## HI adsorbed on Ru(0001) precovered with 1.9 chd per nm², 1.59 nm² cell, chd: 1,3-cyclohexadiene
RPBE//rev-vdW-DF2 results
remark: the same calculation in rev-vdW-DF2 missed its lab check on clean surfaces; an adsorbed state may be short-lived; the clean surface's cell may differ in width
adsorption energy relative to that on the clean surface (positive = destabilized): 0.30 eV